Computed values

Crystal  Symmetry  System  Method  Remark  Result
RbCaIrH₆  F-43m  -  DFT-HSE06  -  volume per atom 13 A^3/atom
Cd3Zn2S4Se  R3m  -  DFT-PBEsol  without LO-TO splitting  highest-frequency Γ mode without LO–TO splitting 330 cm-1
MoRh₆Ga  P4/mmm  -  DFT-PBEsol  -  DOS near E_F (about ±0.2 eV) 0.666 states/eV per atom; arithmetic mean of the Voigt and Reuss shear moduli 139.8 GPa; VRH-averaged elastic modulus E 358.2 GPa; C11 491.6 GPa; C12 117.4 GPa; C13 205.1 GPa
Sr₈PtAu  C2/m  -  PET-OMat-S (machine-learned potential)  -  bulk modulus B 14 GPa
Ti7Mo  P4/mmm  -  PET-OMat-S (machine-learned potential)  -  ΔE_f 0.0 eV atom⁻¹
Sr2Ga2O5  C2/m  -  DFT-HSE06  -  calculated smallest direct gap 4.326 eV
LaMgPd₂Zn  I-4m2  -  DFT-PBEsol  -  lowest ω_opt(Γ) (< 0 if imaginary) 86.27 cm-1; phonon resistivity ρ_ph perpendicular to c at T = 300 K 17.14 μΩ cm; e-ph resistivity at 300 K (I ∥ c) 20.70 μΩ cm; electron-phonon mass enhancement parameter λ 0.348; electronic MFP λ_e (T = 300 K) 8.224 nm
PbSn₄Se₅  R-3m  -  MACE-MPA-0 (machine-learned potential)  without LO-TO splitting  highest-frequency Γ mode without LO–TO splitting 152 cm-1
AlB2-type CaSi₂  P6/mmm  -  DFT-PBEsol  -  lowest ω_opt(Γ) (< 0 if imaginary) 59.98 cm-1
Nb₄Co₃Ir  I4/mmm  -  DFT-r2SCAN  without LO-TO splitting  highest-frequency Γ mode without LO–TO splitting 273 cm-1
Sr₂TeBr₂  R-3m  uniaxial ε_[0001] = +2.25%, ε_⊥ = 0  HSE06+D3  without LO-TO splitting  highest-frequency Γ mode without LO–TO splitting 159 cm-1
Ta₃Nb₂  I4/mmm  -  r²SCAN+SOC  -  DOS near E_F (about ±0.2 eV) 1.423 states/eV per atom